DFT results

[PBE0] B₄P₃Sb in Amm2, no. 38, uniaxial strain ε = +1.5% along [100]: computed Eg^dir = 2.026 eV
[vdW-DF3-opt1] Zn₃Se₂Te in Pmm2, no. 25: computed Eg^dir = 0.860 eV
[r2SCAN+rVV10] Li2ScTlS2Se2 in P1: computed Eg^dir = 2.217 eV
[HSE06] K₂HfTeO₆ in Fm-3m, no. 225, uniaxial strain ε = +1.2% along [001]: computed Eg^dir = 4.290 eV
[r2SCAN+rVV10] tin monoxide (SnO) in Pmn2₁, no. 31: computed Eg^dir = 2.359 eV; vs measured: SnO (P4/nmm): smallest direct gap 2.27 eV
[HSE06] ordered Sn₀.₂₅Ge₀.₅Si₀.₂₅S₂ in P-4, no. 81, at the lattice parameters of SnGe₂SiSe₈: computed Eg^dir = 3.435 eV
[WC] Cs2AgAuTiS4 in C222, at 2 GPa: computed Eg^dir = 1.830 eV
[rev-vdW-DF2] YTlSe₂ in P6₃/mmc, no. 194, biaxially strained by -2% in the (0001) plane: computed Eg^dir = 2.268 eV
[HSE06] chalcopyrite copper gallium diselenide, biaxially strained by +0.75% in the (110) plane: computed Eg^dir = 1.329 eV, total energy per atom referenced to zero strain = 0.968 meV atom⁻¹, mean in-plane stress (negative in compression) = 0.930 GPa; vs measured: unstrained CuGaSe2 (I-42d): band gap 1.68 eV (bulk)
[PBEsol] Au2S in Pn-3m: computed Eg^dir = 1.954 eV
[HSE06] BaCaZnSn in F-43m, no. 216: computed Eg^dir = 0.512 eV
[DD-r2SCANH] ZrPtGe in F-43m, at 4.5 GPa: computed Eg^dir = 2.468 eV
[HSE06] yttria (Y₂O₃) in Pbcn, no. 60, P = 15 GPa: computed Eg^dir = 6.107 eV; vs measured: Y2O3 (Ia-3) at ambient pressure: band gap 5.6 eV (approximate value)
[HSE06] NaLiSeO₄ in I-4, no. 82: computed Eg^dir = 6.446 eV
[B3LYP] chalcopyrite zinc tin phosphide in I-42d, no. 122, (001)-plane biaxial strain: +2%, cell clamped out of plane: computed Eg^dir = 1.712 eV; vs measured: unstrained ZnSnP2 (I-42d): band gap 1.45 eV (298 K)
[HSE06] ordered In₀.₁₂₅Al₀.₈₇₅N in P3m1, no. 156, at the lattice parameters of GaAl₇N₈: computed Eg^dir = 2.741 eV